DFT results

We ran DFT (r2SCAN) on an O vacancy with added 2 F near the interface of monoclinic HfO2(001) on amorphous SiO2 (0.7 Å into the monoclinic HfO2 from interface 1) (remark: one site in one model; includes a wider rearrangement of the stack; involves a charge at which the stack's own anions bond to each other; the same calculation in HSE06 missed its lab check) and found that its CTL (+2/0) relative to the m-HfO₂ VBM is 0.44 eV.